Relaxed structures from a DFT study of Hf on Al's site next to N on O's site in LaAlO3 (R-3c)

They can include metastable forms, forms that only their symmetry keeps from distorting, and reference structures, such as a clean host or a free molecule. Many lattices were held, and may come from another functional. Learned potentials proposed many of the starting structures, and made any amorphous part.

A supercell with the defect (15 Al, 1 Hf, 16 La, 1 N and 47 O atoms, charge +2), relaxed in r2SCAN:
80
Lattice="0 -6.1994 8.7408 -5.3688 3.0997 8.7408 -5.3688 -3.0997 -8.7408" pbc="T T T"
La -5.405 -3.093 -5.483
O -6.742 -2.458 -3.295
O -4.098 -2.298 -3.346
O -5.306 -4.729 -3.171
Al -5.358 -3.121 -2.173
La -5.425 -6.207 -1.115
O -3.928 -3.811 -1.092
La -8.044 -1.573 -1.068
O -5.379 -1.54 -1.148
La -2.67 -1.519 -1.08
O -6.645 -3.869 -1.018
Al -5.371 -9.29 0.006
Al -8.042 -4.649 0.015
Al -5.374 -0.015 0.012
Al -2.65 -4.513 0.068
O -4.028 -5.521 0.88
O -6.75 -5.615 1.005
La -5.394 -3.075 1.036
O -9.458 -0.942 1.043
O -6.781 -0.785 1.013
O -1.412 -0.786 1.003
O -4.105 -0.918 1.105
O -5.302 -7.861 1.229
O -7.936 -3.192 1.233
O -2.66 -3.164 1.259
Al -5.387 -6.237 2.158
Al -8.078 -1.533 2.164
Al -2.669 -1.527 2.193
O -5.542 -4.622 3.114
La -8.187 -4.692 3.238
O -8.192 0.116 3.156
O -2.747 0.087 3.181
O -6.67 -6.989 3.339
O -3.982 -6.765 3.326
La -2.638 -4.662 3.296
O -1.261 -2.151 3.306
O -6.694 -2.03 3.279
La -5.336 0.097 3.261
O -9.333 -2.351 3.351
O -3.892 -2.287 3.38
Al -2.696 -7.715 4.354
Hf -5.415 -3.071 4.437
Al -0.017 -3.109 4.37
Al -2.684 1.546 4.367
O -9.546 -4.13 5.423
O -1.45 -3.863 5.366
La -8.143 -1.378 5.382
O -6.746 0.65 5.39
O -4.057 0.809 5.416
O -7.958 -6.298 5.526
La -5.36 -6.332 5.508
O -4.074 -4.169 5.481
La -2.621 -1.493 5.493
O -2.583 -6.301 5.592
O -5.169 -1.509 5.679
N -6.967 -3.569 5.766
Al -8.142 -4.85 6.538
Al -2.672 -4.672 6.579
Al -5.348 0.055 6.601
O -7.712 -3.102 7.025
O -2.758 -3.008 7.527
O -5.422 1.679 7.527
O -6.674 -5.385 7.672
O -1.28 -5.257 7.694
La -5.306 -3.124 7.738
O -9.338 -5.355 7.777
O -3.95 -5.445 7.76
O -6.661 -0.675 7.77
O -3.956 -0.576 7.765
O -6.782 -2.486 9.705
La -2.672 -4.664 9.841
O -4.055 -2.325 9.81
La -5.356 0.032 9.841
La -8.057 -4.686 9.865
O -5.321 -4.706 9.92
Al -5.394 -3.096 10.904
O -5.482 -1.473 11.871
O -6.688 -3.846 12.051
O -4.014 -3.745 12.055
La -5.419 -3.137 14.193

A supercell with the defect (15 Al, 1 Hf, 16 La, 1 N and 47 O atoms, charge +2), relaxed in HSE06:
80
Lattice="0 -6.1994 8.7408 -5.3688 3.0997 8.7408 -5.3688 -3.0997 -8.7408" pbc="T T T"
La -5.402 -3.093 -5.473
O -4.102 -2.326 -3.371
O -6.739 -2.472 -3.305
O -5.317 -4.753 -3.138
Al -5.353 -3.125 -2.174
O -5.353 -1.522 -1.178
La -5.432 -6.206 -1.111
O -3.92 -3.809 -1.086
La -8.047 -1.576 -1.062
La -2.671 -1.521 -1.083
O -6.645 -3.836 -0.994
Al -5.371 -9.289 0.006
Al -8.048 -4.65 0.019
Al -5.376 -0.016 0.012
Al -2.661 -4.502 0.093
O -4.028 -5.567 0.849
O -6.753 -5.631 0.995
La -5.405 -3.063 1.027
O -9.459 -0.953 1.038
O -6.79 -0.821 0.976
O -1.412 -0.843 0.96
O -4.108 -0.928 1.099
O -5.346 -7.887 1.279
O -7.953 -3.217 1.273
O -2.708 -3.195 1.322
Al -5.389 -6.227 2.163
Al -8.073 -1.531 2.166
Al -2.665 -1.52 2.196
O -5.503 -4.571 3.059
O -8.178 0.135 3.133
O -2.692 0.138 3.12
La -8.191 -4.69 3.249
O -3.982 -6.749 3.334
La -2.635 -4.667 3.309
O -1.248 -2.131 3.313
O -6.667 -1.996 3.276
La -5.324 0.106 3.255
O -6.67 -6.908 3.397
O -9.321 -2.323 3.381
O -3.877 -2.195 3.441
Al -2.697 -7.717 4.355
Hf -5.401 -3.062 4.426
Al -0.017 -3.108 4.374
Al -2.684 1.544 4.368
O -1.45 -3.896 5.342
O -9.556 -4.151 5.419
La -8.131 -1.382 5.37
O -6.745 0.634 5.383
O -4.06 0.722 5.361
La -5.366 -6.335 5.513
O -4.07 -4.189 5.454
La -2.621 -1.487 5.504
O -8.019 -6.356 5.596
O -2.596 -6.327 5.624
N -6.97 -3.634 5.693
O -5.225 -1.567 5.757
Al -8.152 -4.859 6.543
Al -2.672 -4.672 6.574
Al -5.349 0.047 6.605
O -7.644 -3.108 6.93
O -2.746 -2.985 7.492
O -5.375 1.71 7.479
O -6.67 -5.372 7.677
O -1.282 -5.245 7.704
La -5.307 -3.15 7.732
O -3.952 -5.408 7.78
O -9.337 -5.29 7.822
O -6.674 -0.61 7.822
O -3.954 -0.556 7.779
O -6.786 -2.5 9.684
La -2.668 -4.658 9.833
O -4.055 -2.361 9.786
La -5.353 0.035 9.845
La -8.061 -4.68 9.872
O -5.343 -4.725 9.948
Al -5.393 -3.093 10.9
O -5.467 -1.451 11.839
O -6.69 -3.812 12.071
O -4.018 -3.728 12.069
La -5.425 -3.14 14.185

A supercell with the defect (15 Al, 1 Hf, 16 La, 1 N and 47 O atoms, charge +2), relaxed in PBEsol:
80
Lattice="0 -6.1994 8.7408 -5.3688 3.0997 8.7408 -5.3688 -3.0997 -8.7408" pbc="T T T"
La -5.404 -3.098 -5.472
O -4.096 -2.327 -3.367
O -6.729 -2.479 -3.327
O -5.311 -4.76 -3.133
Al -5.355 -3.124 -2.175
O -5.365 -1.513 -1.188
La -5.431 -6.206 -1.114
O -3.934 -3.802 -1.075
La -8.046 -1.577 -1.064
La -2.673 -1.523 -1.079
O -6.659 -3.823 -1.001
Al -5.372 -9.291 0.006
Al -8.045 -4.649 0.018
Al -5.376 -0.015 0.012
Al -2.659 -4.515 0.083
O -4.019 -5.586 0.848
O -6.739 -5.646 0.967
La -5.403 -3.064 1.029
O -9.449 -0.968 1.013
O -1.402 -0.858 0.964
O -6.78 -0.832 0.982
O -4.098 -0.938 1.08
O -5.332 -7.902 1.295
O -7.935 -3.229 1.29
O -2.705 -3.207 1.33
Al -5.384 -6.229 2.158
Al -8.077 -1.532 2.164
Al -2.667 -1.523 2.194
O -5.516 -4.563 3.04
O -8.197 0.142 3.12
O -2.701 0.142 3.108
La -8.189 -4.694 3.248
La -2.639 -4.664 3.31
O -1.265 -2.13 3.33
O -6.682 -1.979 3.301
La -5.323 0.1 3.258
O -6.681 -6.896 3.385
O -3.991 -6.733 3.356
O -9.334 -2.315 3.372
O -3.896 -2.186 3.436
Al -2.697 -7.717 4.353
Hf -5.411 -3.069 4.431
Al -0.017 -3.11 4.372
Al -2.683 1.545 4.366
O -1.44 -3.908 5.348
O -9.538 -4.156 5.402
O -4.066 -4.212 5.433
La -8.136 -1.378 5.365
O -6.732 0.618 5.358
O -4.048 0.719 5.37
La -5.365 -6.339 5.508
La -2.625 -1.487 5.498
O -7.996 -6.357 5.602
O -2.579 -6.339 5.64
N -6.964 -3.601 5.727
O -5.187 -1.576 5.772
Al -8.151 -4.854 6.549
Al -2.672 -4.675 6.576
Al -5.349 0.049 6.605
O -7.664 -3.085 6.961
O -2.759 -2.974 7.474
O -5.392 1.721 7.464
O -6.684 -5.356 7.696
O -1.293 -5.232 7.728
La -5.302 -3.146 7.732
O -3.962 -5.399 7.776
O -9.352 -5.282 7.82
O -6.683 -0.6 7.812
O -3.967 -0.54 7.807
O -6.771 -2.505 9.674
La -2.669 -4.658 9.832
O -4.038 -2.373 9.796
La -5.358 0.033 9.844
La -8.056 -4.681 9.866
O -5.334 -4.734 9.959
Al -5.394 -3.094 10.901
O -5.47 -1.445 11.833
O -6.7 -3.805 12.067
O -4.028 -3.725 12.088
La -5.424 -3.139 14.182

A supercell with the defect (15 Al, 1 Hf, 16 La, 1 N and 47 O atoms, charge +2), relaxed in RPBE:
80
Lattice="0 -6.1994 8.7408 -5.3688 3.0997 8.7408 -5.3688 -3.0997 -8.7408" pbc="T T T"
La -5.407 -3.093 -5.482
O -4.106 -2.3 -3.359
O -6.746 -2.478 -3.309
O -5.3 -4.744 -3.156
Al -5.36 -3.121 -2.174
O -5.39 -1.524 -1.169
La -5.419 -6.205 -1.12
O -3.924 -3.79 -1.088
La -8.044 -1.569 -1.069
La -2.673 -1.526 -1.08
O -6.642 -3.861 -1.009
Al -5.372 -9.291 0.004
Al -8.043 -4.649 0.015
Al -5.373 -0.017 0.013
Al -2.649 -4.527 0.059
O -4.034 -5.544 0.856
O -6.752 -5.651 0.98
La -5.392 -3.08 1.033
O -9.468 -0.979 1.027
O -6.796 -0.791 0.993
O -1.425 -0.802 0.978
O -4.119 -0.953 1.101
O -5.292 -7.887 1.263
O -7.91 -3.215 1.268
O -2.662 -3.193 1.285
Al -5.384 -6.236 2.153
Al -8.079 -1.534 2.162
Al -2.67 -1.53 2.191
O -5.559 -4.596 3.076
O -8.217 0.131 3.133
O -2.75 0.106 3.15
La -8.187 -4.691 3.244
O -3.977 -6.73 3.339
La -2.642 -4.66 3.296
O -1.249 -2.127 3.307
O -6.681 -1.985 3.295
La -5.329 0.1 3.261
O -6.663 -6.969 3.354
O -9.321 -2.352 3.365
O -3.878 -2.279 3.408
Al -2.696 -7.714 4.351
Hf -5.421 -3.071 4.442
Al -0.019 -3.11 4.368
Al -2.683 1.546 4.365
O -1.467 -3.866 5.347
O -9.555 -4.151 5.42
La -8.15 -1.37 5.371
O -6.744 0.619 5.369
O -4.061 0.794 5.399
La -5.366 -6.338 5.503
O -4.096 -4.219 5.469
La -2.62 -1.493 5.494
O -7.944 -6.311 5.55
O -2.563 -6.323 5.62
O -5.137 -1.538 5.725
N -6.985 -3.546 5.768
Al -8.141 -4.845 6.544
Al -2.673 -4.673 6.579
Al -5.345 0.055 6.603
O -7.733 -3.071 7.03
O -2.782 -2.987 7.494
O -5.434 1.704 7.493
O -6.659 -5.346 7.679
O -1.27 -5.219 7.706
La -5.308 -3.134 7.735
O -3.935 -5.442 7.781
O -9.328 -5.341 7.8
O -6.655 -0.659 7.783
O -3.95 -0.533 7.792
O -6.783 -2.513 9.692
La -2.67 -4.663 9.837
O -4.056 -2.332 9.801
La -5.362 0.026 9.841
La -8.054 -4.684 9.863
O -5.308 -4.723 9.942
Al -5.392 -3.096 10.903
O -5.491 -1.46 11.853
O -6.685 -3.841 12.058
O -4.01 -3.722 12.069
La -5.422 -3.14 14.187
